First-principles data

crystal & symmetry & functional & remark & formation energy [eV/atom] & lab value \\
\hline
CoNiN$_2$Cl$_2$ & Amm2 & r2SCAN & not the ground state; doubtful: it includes the strain energy of another functional's geometry & 0.28 & - \\
SnCSi & C2/m & PBEsol & - & 0.47 & - \\
Al2PbSnO6 & P4/mmm & MACE-MPA-0 (machine-learned potential) & - & -0.79 & - \\
PbMnSTe & R3m & PBEsol & not the ground state & -0.26 & - \\
TiPbLi$_2$O$_4$ & I-4m2 & r2SCAN & doubtful: it includes the strain energy of another functional's geometry & -2.19 & - \\
SnRuSr$_2$O$_6$ & C2/m & r2SCAN+rVV10 & doubtful: it includes the strain energy of another functional's geometry & -2.32 & - \\
AuCuSn2 & Pmma & PET-OMat-S (machine-learned potential) & - & -0.10 & - \\
ordered Hf$_{0.5}$Zr$_{0.5}$O$_2$ & P2$_1$/m & r2SCAN & doubtful: it includes the strain energy of another functional's geometry & -3.82 & - \\
Ag$_2$P & P6/mmm & MACE-MPA-0 (machine-learned potential) & - & 0.41 & - \\
Cu$_3$Rh & Cmmm & LAK & doubtful: it includes the strain energy of another functional's geometry & 0.04 & - \\
tetragonal silicon(IV) sulfide & I-42d & PBE+D3(BJ) & - & -0.74 & SiS2 (Ibam): formation enthalpy -250.6 kJ/mol (298 K) \\
ordered Ta$_{0.5}$Nb$_{0.5}$Co$_3$ & P4/mmm & PBE & - & -0.21 & - \\